InAlCu4S6 (Cm) (uniaxially strained by -1% along [001]) was studied in rev-vdW-DF2, where its mean density of states in a window of roughly ±0.4 eV centred on E_F equals 0.519 states/eV per atom.

In3Al4P4Sb3 (R3m) was studied in v2-sregTM, where its mean density of states in a window of roughly ±0.4 eV centred on E_F equals 0.110 states/eV per atom.